{"compound": "Li₃AsO₄", "space_group": "Pmn2₁, orthorhombic", "method": "G₀W₀@r2SCAN", "computed band gap by G0W0 [eV]": 8.17}